Simulation summary

Formula  Symmetry  Case  Method  Remark  Ionisation energy [eV]
roterbärite (BiPdCuSe₃)  -  (010) surface, 4.0 Å film  DFT (PBEsol)  -  5.07
Sn2Ge3SeTe4  R3m  (11-20) surface, 8.7 Å film  HISS  -  5.21
Hg₄MgSe₅  I4̄m2, #119  (100) surface, 8.7 Å film  DFT (r2SCAN)  -  5.68
RbSnCl3  Amm2  (010) surface, 15.2 Å film  PBEsol+D3  doubtful: the cells may differ in a second way, such as a distortion that only some of them made, so their differences needn't come from the stated change  5.27
Ag₂GeO₃  Cmc2₁, #36  (100) surface, 14.5 Å film  MS-PBEl  -  5.53
IrKS₂  R3m, #160  (112̄0) surface, 16.6 Å film  optB86b-vdW  -  3.51
alpha-Mg₂C₃  -  (100) surface, 15.8 Å film  PBEsol+D3(BJ)  -  4.87
Sc₃AsTe₃  P2₁/m, #11  (010) surface, 3.9 Å film  DFT (r2SCAN)  -  5.44
Hf3Zr2S9Te  Cm  sheet, 1 layer  rVV10  -  5.37
Rb₄CsBr₅  I4/mmm, #139  (110) surface, 13.9 Å film  DFT (r2SCAN)  -  5.97
AlCdAgTe₃  Cm, #8  (010) surface, 6.6 Å film  hybrid DFT (HSE06)  -  5.75
Ga₃InTe₂Se₂  Cm, #8  free-standing 2D crystal, 1 layer  DFT (LDA)  doubtful  5.50
SnCdK₂S₄  I4̄2m, #121  (001) surface, 10.1 Å film  optB88-vdW  -  5.86
Fr3As  P63/mmc  (0001) surface, 5.7 Å film  DFT (r2SCAN)  -  1.76
TiS₃  Cmcm, #63  free-standing 2D crystal, 3 layers  DFT (LDA)  -  5.31
AcBr₂I  Cmcm, #63  (100) surface, 9.6 Å film  hybrid DFT (HSE06)  -  6.56